Computed values

| Formula | Case | Functional | Remark | Energy of the transition state less that on the clean surface, both relative to the gas [eV] |
|---|---|---|---|---|
| the reaction CH3CH(CH3)OH* → CH3C(CH3)OH* + H* on Mo(110) precovered with 2.3 (EtCp) per nm² | 1.75 nm² cell | r2SCAN+rVV10//rev-vdW-DF2 | the same calculation in rev-vdW-DF2 missed its lab check on clean surfaces' barriers; the clean surface's cell may differ in width | 0.85 |
| reaction CH3OH* → CH3* + OH* on Ru(0001) precovered with 1.3 dmbd per nm² | 1.59 nm² cell, dmbd: 2,3-dimethylbutadiene | optB88-vdW//rev-vdW-DF2 | the same calculation in rev-vdW-DF2 missed its lab check on clean surfaces' barriers; only an estimate, as no saddle converged; the clean surface's cell may differ in width | -0.28 |
| the reaction Ni(PF3)4* → Ni(PF3)3* + PF3* on Ni/Si-terminated NiSi(111) precovered with 3.9 I per nm² | 1.54 nm² cell | RPBE//rev-vdW-DF2 | the clean surface was searched harder than the layer | -0.36 |
| the reaction Rh(CH2CHCH2)3* → Rh(CH2CHCH2)2(CH2CHCH)* + H* on Rh(111) precovered with 10.2 O per nm² | 1.57 nm² cell | rev-vdW-DF2 | this method missed its lab check on clean surfaces' barriers; the clean surface was searched harder than the layer; it binds differently on the clean surface | -0.01 |